Simulation summary

## BaRh2Si9 (C2/c, monoclinic)
HSE results
magnetic moment per atom: 0.00 μB/atom

## Ni6GaSi (Fm-3m, cubic), (211) slab
r²SCAN results
surface energy γ: 2.27 J m⁻²

## SrPH (R3m, rhombohedral)
HSE06+D3 results
magnetic moment per atom: 0.00 μB/atom

## TmRuPO (P4/nmm, tetragonal)
HSE results
remark: 4f moments left out
magnetic moment per atom: 0.00 μB/atom

## orthorhombic Sr2ScGaO5
r²SCAN results
volume per atom: 14.2 Å³/atom

## stannite-type Cu2MgSnSe4
HSE results
computed energy band gap: 0.95 eV

## Gd6WO12 (R-3, rhombohedral)
HSE results
static relative permittivity: 25.5

## NiV2O6 (P-1, triclinic)
Boltzmann equation in the hybrid HSE06 results
remark: without scattering by spins
κph anisotropy ratio (max/min, 300 K, HSE06-BTE): 1.70
smallest eigenvalue of κ_lat (HSE06, phonon BTE, T = 300 K): 3.25 W/mK
orientation-averaged phonon thermal conductivity at room temperature calculated with the HSE06 hybrid functional: 4.4 W/mK

## Ca7Bi3O2 (Cmmm, orthorhombic)
r²SCAN, intrinsic part, bands filled at 300 K results
σSH (r2SCAN, spin ∥ spin current): 49 ħ/e S/cm
spin Hall conductivity (r2SCAN): -86 ħ/e S/cm

## Co2GaAl (P4/mmm)
r²SCAN results
maximum local magnetic moment: 0.64 μB
saturation magnetization: 0.00 T
magnitude of the spin polarisation P at the Fermi energy: 0.00 %
energy by which FM order is favored over the best competing order: -34 meV per magnetic atom

## Lu2GeTe (R-3m)
r²SCAN results
magnetic moment per atom: 0.00 μB/atom

## Hg2BeTe3 (Cc), temperature: 300
r²SCAN results
κph ∥ c (300 K, BTE, r2SCAN): 0.72 W/mK

## Pd3Te8 (R-3, rhombohedral), (01-12) slab
r²SCAN results
work function: 4.67 eV

## HgBeTe2 (I-42d), (102) surface
r²SCAN results
ionisation energy: 5.36 eV

## BaNd2ZnO5 (I4/mcm, tetragonal), (112) slab, another cut
r²SCAN results
remark: may be polar
surface energy γ: 1.50 J m⁻²

## Rb2CdO2 (Pbcn, orthorhombic), (100) slab
r²SCAN results
ionisation energy: 2.70 eV